{"formula": "B4TaW2", "sg": "Immm, No. 71", "case": "neutral H interstitial, 35-atom cell", "xc": "GGA-PBEsol", "electronic density of states near the Fermi level (within about 0.4 eV) [states/eV per atom]": 0.319}
{"formula": "Mg4La5Al", "sg": "P4/mmm", "case": "neutral Al-on-Mg antisite (14-fold site), 40-atom cell", "xc": "r²SCAN", "remark": "doubtful: the result may have an error that comes from the set-up or the analysis", "average outward relaxation of the first-neighbor shell around the defect [Å]": -0.059}
{"formula": "Ge5Se2Sn2Te5", "sg": "Cm, No. 8", "case": "neutral Sn antisite on the Ge site (site 4 of 5), 42-atom cell, from the pure elements", "xc": "r2SCAN+SOC", "remark": "doubtful: it includes the strain energy of another functional's geometry", "E_form [eV]": -0.37}
{"formula": "Al2GeLa2O10Si", "sg": "C2, No. 5", "xc": "GGA-PBEsol", "remark": "doubtful", "hole eff. mass (directional harmonic avg.) [m0]": 3.032}
{"formula": "CuNiSi2Zr (100) surface", "sg": "I-4m2, No. 119", "case": "7.4 Å film", "xc": "LDA", "work function φ [eV]": 4.66}
{"formula": "C4N4TaZr7", "sg": "Pm, No. 6", "case": "neutral O interstitial, 32-atom cell", "xc": "AM05", "electronic density of states near the Fermi level (within about 0.4 eV) [states/eV per atom]": 0.290}
{"formula": "LaCoO3", "sg": "Pnma", "case": "Cl substituting for O (site 1 of 2), 8.33% Cl", "xc": "r²SCAN", "electronic density of states near the Fermi level (within about 0.4 eV) [states/eV per atom]": 0.178, "DOS spin polarization near EF [%]": -55.20, "total spin moment per cell [Bohr magnetons]": 6.987, "largest local spin magnetic moment μ_spin [Bohr magnetons]": 2.768}
{"formula": "PtRhSi2Y", "sg": "I-4m2, No. 119", "case": "neutral O interstitial, 25-atom cell, from the pure elements", "xc": "BEEF-vdW", "remark": "doubtful: it includes the strain energy of another functional's geometry", "E_form [eV]": -1.74}
{"formula": "Au3Bi2Sn2 (110) surface", "sg": "C2/m, No. 12", "case": "8.1 Å film", "xc": "BEEF-vdW", "remark": "doubtful", "electronic density of states near the Fermi level (within about 0.2 eV) [states/eV per atom]": 0.426}
{"formula": "Ba4Au2AsP", "sg": "P2/m", "case": "neutral Cu interstitial, 32-atom cell", "xc": "HSE06", "calculated largest energy gap near the Fermi level [eV]": 0.842, "calculated occupied-unoccupied gap [eV]": 0.000}
{"formula": "Al2BiSb", "case": "(110) thin film, about 9 Å thick, with As for the outermost Bi", "xc": "LDA", "IP [eV]": 5.04}
{"formula": "Au5GeZn4 (101) surface", "sg": "P4/mmm, No. 123", "case": "9.4 Å film", "xc": "GGA-PBEsol", "average distance from each atom to its closest neighbor [Å]": 2.630, "distance between the top and bottom atomic planes of the slab [Å]": 8.460, "closest atom–atom distance [Å]": 2.557}
{"formula": "NbSiTa (110) surface", "sg": "Fmmm, No. 69", "case": "8.8 Å film", "xc": "r²SCAN", "work function φ [eV]": 3.92}
{"formula": "CdLiRbS2", "sg": "C2/m, No. 12", "case": "neutral S vacancy (5-fold site), 30-atom cell", "xc": "r²SCAN", "average outward relaxation of the first-neighbor shell around the defect [Å]": -0.086, "displacement d_max of the most displaced host atom [Å]": 0.530}
{"formula": "C4Mo2TaW", "sg": "P3m1, No. 156", "xc": "PET-OMat-S (machine-learned potential)", "formation energy [eV per atom]": -0.23}
{"formula": "rock-salt PbSe", "sg": "Fm-3m, No. 225", "case": "vanadium incorporated on the Pb sublattice, 1 in 16", "xc": "HSE06", "calculated largest energy gap near the Fermi level [eV]": 0.623, "calculated occupied-unoccupied gap [eV]": 0.623, "total spin moment per cell [Bohr magnetons]": 3, "largest local spin magnetic moment μ_spin [Bohr magnetons]": 2.767, "measured": "undoped PbSe (halite, Fm-3m): band gap 0.27 eV"}
{"formula": "Ir5In3", "sg": "Cmmm", "case": "neutral Ir vacancy (site 1 of 3), 32-atom cell, In-rich", "xc": "PET-OMat-S (machine-learned potential)", "E_form [eV]": 0.70}
{"formula": "AgAl6Cu", "sg": "Fm-3m, No. 225", "case": "neutral Al antisite on the Cu site, 32-atom cell, from the pure elements", "xc": "GGA-PBEsol", "remark": "doubtful", "E_form [eV]": -0.01}
{"formula": "La2MnZnN", "sg": "P4/mmm", "case": "neutral Zn vacancy, 30-atom cell", "xc": "PBEsol+DMFT", "long-time d-shell moment in the paramagnet (maximum over sites) [Bohr magnetons]": 3.414, "instantaneous d-shell moment (maximum over sites) [Bohr magnetons]": 3.612}
{"formula": "Ti2O3", "sg": "Immm", "case": "N substituting for O (site 1 of 2), 1 in 27", "xc": "r²SCAN", "substitution energy [eV]": 1.94}
{"formula": "ClCuIO2Sr2", "sg": "I4mm, No. 107", "xc": "GGA-PBEsol", "electronic density of states near the Fermi level (within about 0.4 eV) [states/eV per atom]": 0.165}
{"formula": "S5Se3Sn3Ti", "sg": "P1, No. 1", "case": "neutral Sn vacancy (site 1 of 3), 24-atom cell, from the pure elements", "xc": "r2SCAN+D3(BJ)", "E_form [eV]": 3.35}
{"formula": "BSe", "sg": "R3m, No. 160", "case": "2D sheet, 2 layers", "xc": "r2SCAN+D3(BJ)", "remark": "doubtful: the cell may not be fully relaxed", "cleavage energy Ecl [J m⁻²]": 0.31}
{"formula": "Sc2Se", "sg": "P6_3/mmc, No. 194", "xc": "r²SCAN", "formation energy [eV per atom]": -1.13}